Within r2SCAN shifted to the HSE06 gap, Cs<sub>2</sub>SnF<sub>6</sub> (cesium hexafluorostannate) (P-3m1) is found to have a direct absorption onset at α = 1 μm⁻¹ of 8.21 eV, a computed energy difference ΔE (absorption onset minus band gap) of 0.16 eV, a direct absorption onset at α = 10 μm⁻¹ of 8.60 eV, an α<sub>dir</sub>(589 nm) of 0.00 per μm and an ideal solar conversion efficiency of a 0.5 micron thick PV cell without phonon-assisted absorption of 0.0 %.